ZrPd2Si2 in #139 by r2SCAN meta-GGA → plasma energy 5.5 eV, root mean square Fermi speed 0.63 ×10⁶ m/s, coupling weighted logarithmic mean phonon energy 13 meV, coupling weighted root mean square phonon energy 19 meV, lambda times mean square phonon energy 190 meV², phonon energy below which half of lambda lies 13 meV
Sn2PO4 in C2 by r2SCAN+rVV10 (remark: has imaginary modes; without LO-TO splitting) → top optical phonon 1007 cm⁻¹